Computed values

transition-state theory on HSE06-D3(BJ)//r²SCAN+rVV10 run on OH-terminated amorphous HfO2 (6.7 OH nm⁻²), trimethylindium adsorbed on a full inhibitor layer of butanethiol (bound by BuSH + OH* → C4H9S* + H2O; 3.3 per nm²), supercell area 1.19 nm², p_gas = 10 Pa (remark: not checked against measurements; one patch of a glass that a learned potential made; with estimated vibrations) finished: log₁₀ of the equilibrium fractional surface coverage of the undissociated molecule at 250 °C, reactions excluded = -5.7
transition-state theory on r²SCAN+rVV10 run on pristine Ru(0001), reaction Ru(tmm)(CO)3 → Ru(tmm)(CO)2* + CO* (Ru(tmm)(CO)3 = tricarbonyl(trimethylenemethane)ruthenium) at a full inhibitor layer of 1,2-ethanedithiol (bound by ethanedithiol → C2H5S2* + ½ H2; 3.2 per nm²), less one molecule per cell,, supercell area 1.57 nm², p_gas = 10 Pa (remark: not checked against measurements; an unconfirmed saddle; other bonds change too; with estimated vibrations) finished: Arrhenius activation energy for reaction from the adsorbed state (250 °C) = 1.38 eV, log10 of the pre-exponential factor for the reaction from the adsorbed state in s⁻¹ at 250 °C = 13.1, log10 of the rate constant from the adsorbed state in s⁻¹ at 250 °C = -0.2, log10 of the reverse rate constant in s⁻¹ at 250 °C = 4.4, log10 of the site-normalised forward rate (s⁻¹) at 250 °C, reverse step neglected = -0.2
transition-state theory on optB88-vdW//r²SCAN+rVV10 run on pristine Ir(111), bis(ethylcyclopentadienyl)ruthenium adsorbed on a full inhibitor layer of (dimethylamino)trimethylsilane (bound by SiMe3(NMe2) → SiC5H14N* + ½ H2; 1.9 per nm²), 1.59 nm² periodic slab model (remark: not checked against measurements; with estimated vibrations) finished: Ea(molecular desorption, 250 °C) in the Arrhenius rate law = 0.92 eV, decadic logarithm of the molecular desorption rate constant in s⁻¹ at 150 °C = 7.3, decadic logarithm of the molecular desorption rate constant in s⁻¹ at 250 °C = 9.4, decadic logarithm of the molecular desorption rate constant in s⁻¹ at 350 °C = 10.8
rev-vdW-DF2//r²SCAN+rVV10 run on pristine W(110), reaction C2H5S* → C2H5* + S* at a full inhibitor layer of diethyl disulfide (bound by Et2S2 → 2 C2H5S*; 2.7 per nm²), 1.48 nm² periodic slab model (remark: r2SCAN+rVV10 missed its lab check on layers' densities and losses; the products may lie far above their lowest places) finished: reaction energy to the adsorbed products = -0.71 eV
ωB97M-V//r²SCAN+rVV10 run on amorphous TiO2 with 4.1 OH nm⁻² after the reaction O-H* + MoO2Br2 → O-MoO2Br* + HBr, reaction MoO2Br* + H2 → MoHOBr(OH)*, 1.46 nm² periodic slab model (remark: not checked against measurements; one patch of a glass that a learned potential made; the precursor's own reaction is doubtful) finished: ETS − EIS, with the adsorbed state as initial state (IS) = 1.75 eV, transition-state energy relative to the separated reactants = 1.65 eV, ΔE_rxn (separated reactants → adsorbed products) = -0.26 eV
optB88-vdW//r²SCAN+rVV10 run on pristine TiN(100), tricarbonyl(trimethylenemethane)ruthenium adsorbed on a full inhibitor layer of phenylphosphonic acid (bound by PhPO3H2 → PC6H6O3* + ½ H2; 4.5 per nm²), 1.78 nm² periodic slab model (remark: not checked against measurements; its electronic state is in doubt) finished: molecular E_ads, negative for exothermic adsorption = -0.53 eV
transition-state theory on rev-vdW-DF2//r²SCAN+rVV10 run on disordered RuO2 layer on Ru(0001), with 3.8 OH per nm² (a model of ruthenium's native oxide), reaction O-H* + Ru(tmm)(CO)3 → O-Ru(CO)3(tmm·H)* (Ru(tmm)(CO)3 = tricarbonyl(trimethylenemethane)ruthenium) at a full inhibitor layer of acetylacetone (enol) (bound by Hacac + OH* → C5H7O2* + H2O; 2.5 per nm²), less one molecule per cell,, 1.57 nm² cell, gas at 10 Pa (remark: not checked against measurements; from a constrained structure, not a true saddle; its electronic state is in doubt; one patch of a glass that a learned potential made; the true top may be higher; with estimated vibrations) finished: log10 of the rate constant from the adsorbed state in s⁻¹ at 250 °C = 1.0, log10 of the reverse rate constant in s⁻¹ at 250 °C = 5.0, log10 of the site-normalised forward rate (s⁻¹) at 250 °C, reverse step neglected = -5.9
r²SCAN+rVV10 run on Si(100)-(2×1), with one H on each dimer atom, carrying the product of MoOF4 → MoOF4* (with new covalent bonds, with further changes of bonds), reaction MoF4(μ-O)* + H2 → MoHF3(μ-O)* + HF, 1.18 nm² periodic slab model (remark: other bonds change too; the precursor's own reaction is doubtful) finished: length of the new Mo-H bond in the product = 1.68 angstrom
transition-state theory on rev-vdW-DF2//r²SCAN+rVV10 run on hydroxylated monoclinic ZrO2(-111), with 4.5 bridging OH per nm², reaction O-H* + HfCp2Cl2 → O-Hf(C5H5)Cl2* + CpH (HfCp2Cl2 = dichlorobis(cyclopentadienyl)hafnium), 1.33 nm² cell, gas at 10 Pa (remark: this method missed its lab check on sticking probabilities; a higher saddle may lie on the way; a lower path may exist; other bonds change too) finished: log10 of the reverse rate constant in s⁻¹ at 250 °C = 9.6, log10 of the reactive uptake coefficient at 250 °C = -2.2
HSE06-D3(BJ)//r²SCAN+rVV10 run on OH-terminated amorphous SiO2 (4.1 OH nm⁻²), reaction [C4H12NSi]* + CoCp(CO)2 → [C4H12NSi]Co(C5H5)(CO)* + CO (CoCp(CO)2 = dicarbonyl(cyclopentadienyl)cobalt) at a full inhibitor layer of bis(dimethylamino)dimethylsilane (bound by SiMe2(NMe2)2 + H* → SiC4H12N* + C2H7N; 2.1 per nm²), less one molecule per cell,, 1.45 nm² periodic slab model (remark: not checked against measurements; one patch of a glass that a learned potential made; the reference layer relaxed to a lower form; the slab has a lower form) finished: ΔE_rxn (separated reactants → adsorbed products) = 1.02 eV, overall reaction energy, separated reactants to separated products = 1.15 eV
transition-state theory on optB88-vdW//r²SCAN+rVV10 run on pristine Cu(111), reaction Ru(EtCp)(dmpd) → Ru(dmpd)* + EtCp* (Ru(EtCp)(dmpd) = (2,4-dimethylpentadienyl)(ethylcyclopentadienyl)ruthenium) at a full inhibitor layer of butanethiol (bound by BuSH → C4H9S* + ½ H2; 6.1 per nm²), less one molecule per cell,, supercell area 1.48 nm², p_gas = 10 Pa (remark: not checked against measurements; a surface atom is drawn up, over an unknown barrier; from a constrained structure, not a true saddle; its electronic state is in doubt; the final products' energy is unknown; with estimated vibrations) finished: base-10 logarithm of the per-site net rate in s⁻¹ at 150 °C, assuming no competing reactions = -40.1, base-10 logarithm of the per-site net rate in s⁻¹ at 250 °C, assuming no competing reactions = -32.7, base-10 logarithm of the per-site net rate in s⁻¹ at 350 °C, assuming no competing reactions = -27.6
r²SCAN+rVV10 run on Mo(110) + (2×1)-O(3-fold hollow) at θ = 1/2, reaction MoO2Cl2 → MoOCl2* + O* at a full inhibitor layer of aniline (bound by aniline → C6H6N* + ½ H2; 3.9 per nm²), 1.82 nm² periodic slab model (remark: not checked against measurements) finished: ΔE_rxn (separated reactants → adsorbed products) = -0.50 eV
HSE06-D3(BJ)//r²SCAN+rVV10 run on amorphous MoO3 with 4.1 × 10¹⁴ OH/cm² (model of Mo native oxide), MoO2Cl2 adsorbed on a full inhibitor layer of acetic acid (bound by AcOH + OH* → C2H3O2* + H2O; 4.1 per nm²), less one molecule per cell,, 1.46 nm² periodic slab model (remark: not checked against measurements; a structure isn't fully relaxed; one patch of a glass that a learned potential made; the reference layer relaxed to a lower form) finished: molecular E_ads, negative for exothermic adsorption = -0.68 eV
transition-state theory on r²SCAN+rVV10 run on β-Si3N4(0001) slab carrying 6.0 OH and 6.0 NH surface groups per nm², reaction O-[C4H12NSi]* + MoCl5 → O-MoCl4* + [C4H12NSi]Cl at a full inhibitor layer of bis(dimethylamino)dimethylsilane (bound by SiMe2(NMe2)2 + H* → SiC4H12N* + C2H7N; 2.0 per nm²), supercell area 1.50 nm², p_gas = 10 Pa (remark: not checked against measurements; an unconfirmed saddle; the separated products may be too high; the slab has a lower form; with estimated vibrations) finished: base-10 logarithm of the per-site net rate in s⁻¹ at 250 °C, assuming no competing reactions = -29.3, base-10 logarithm of the per-site net rate in s⁻¹ at 400 °C, assuming no competing reactions = -22.9, base-10 logarithm of the per-site net rate in s⁻¹ at 550 °C, assuming no competing reactions = -18.8
transition-state theory on rev-vdW-DF2//r²SCAN+rVV10 run on OH-terminated amorphous Al2O3 (7.2 OH nm⁻²), H2 adsorbed on a full inhibitor layer of 2,2,6,6-tetramethyl-3,5-heptanedione (enol) (bound by Hthd + OH* → C11H19O2* + H2O; 1.8 per nm²), supercell area 1.11 nm², p_gas = 10 Pa (remark: r2SCAN+rVV10 missed its lab check on layers' densities and losses; one patch of a glass that a learned potential made; the slab has a lower form) finished: log₁₀ of the equilibrium fractional surface coverage of the undissociated molecule at 250 °C, reactions excluded = -8.3
HSE06-D3(BJ)//r²SCAN+rVV10 run on amorphous Ta2O5 with 4.7 OH per nm², carrying the product of O-H* + Ru(dmpd)2 → O-Ru(dmpd)* + Hdmpd, reaction Ru(dmpd)* + H2 → RuH* + Hdmpd, 1.27 nm² cell (remark: not checked against measurements; one patch of a glass that a learned potential made; the precursor's own reaction is doubtful; the reference surface relaxed to a lower form; the slab has a lower form) finished: ΔE_rxn (separated reactants → adsorbed products) = -0.30 eV, overall reaction energy, separated reactants to separated products = 2.92 eV, net reaction energy with reactants and products at infinite separation and the surface annealed = 2.13 eV, E_des of the gaseous product = 3.22 eV
r²SCAN+rVV10 run on wurtzite CoO(0001) with 5.7 bridging OH per nm² (a model of cobalt's native oxide), carrying the product of MoOF4 → MoOF3* + F*, H2 adsorbed, 1.40 nm² periodic slab model (remark: the precursor's own reaction is doubtful) finished: supercell dipole moment change due to adsorption, positive when the positive end points to the vacuum = -0.01 e Å, ZPE correction to the adsorption energy = 0.06 eV, harmonic ΔS of adsorption at 250 °C and 1 bar = -75 J/(mol K)
transition-state theory on optB88-vdW//r²SCAN+rVV10 run on Cu2O(100) with a bridging OH density of 5.6 nm⁻², as a model of the native oxide on Cu, reaction Ru(cymene)(chd) → C16H21Ru* + H* (by C-H scission, and then H2O leaves to the gas, taking the surface's OH with it; Ru(cymene)(chd) = (1,3-cyclohexadiene)(p-cymene)ruthenium), supercell area 1.43 nm², p_gas = 10 Pa (remark: r2SCAN+rVV10 missed its lab check on sticking probabilities; a lower path may exist; an upper limit; crowded by its periodic images) finished: base-10 logarithm of the per-site net rate in s⁻¹ at 150 °C, assuming no competing reactions = -5.0, base-10 logarithm of the per-site net rate in s⁻¹ at 250 °C, assuming no competing reactions = -3.8, base-10 logarithm of the per-site net rate in s⁻¹ at 350 °C, assuming no competing reactions = -3.5, base-10 logarithm of the per-site net rate in s⁻¹ at 450 °C, assuming no competing reactions = -3.2
optB88-vdW//r²SCAN+rVV10 run on uncovered cubic TaN(100) in a distorted form, butanal adsorbed, 1.54 nm² periodic slab model (remark: not checked against measurements; a bond of the adsorbed molecule is much longer than in the gas; its electronic state is in doubt; the ideal slab's distortion is peculiar to this cell) finished: molecular E_ads, negative for exothermic adsorption = -2.60 eV
transition-state theory on r²SCAN+rVV10 run on pristine Pt(111), H2O adsorbed on a full inhibitor layer of butanethiol (bound by BuSH → C4H9S* + ½ H2; 5.4 per nm²), supercell area 1.67 nm², p_gas = 10 Pa (remark: this method missed its lab check on layers' densities and losses; the reference surface relaxed to a lower form) finished: log₁₀ of the equilibrium fractional surface coverage of the undissociated molecule at 250 °C, reactions excluded = -9.0